At the HSE06 with spin–orbit coupling level, electrons in Sr2SiSe2S2 in P21/m shows a (S²σ/τ)_max at T = 300 K subject to abs(S) ≥ 100 μV/K of 5.1 ×10¹⁰ W/(m K² s) and a (S²σ/τ)_max at T = 600 K subject to abs(S) ≥ 100 μV/K of 15 ×10¹⁰ W/(m K² s).